Calculated properties

Formula  Symmetry  Theory  Remark  Formation energy referenced to the I4mm phases of Ag2CuGa2 and Au2CuGa2 [meV per atom]
AgAuCuGa2  Fmm2, no. 42  optB88-vdW  doubtful: it includes the strain energy of another functional's geometry  -14.08